hybrid DFT (HSE06) predicts that W-on-Zn substitutional defect near the amorphous Al2O3/amorphous InGaZn4O7 heterointerface (0.0 Å deep in a-Al2O3, measured from interface 1) (remark: one site in one model; shallow levels aren't counted) has a most stable defect charge state with the Fermi energy at the amorphous InGaZn4O7 valence-band edge of 4 e and a q at E_F = E_CBM of amorphous InGaZn4O7 of 3 e.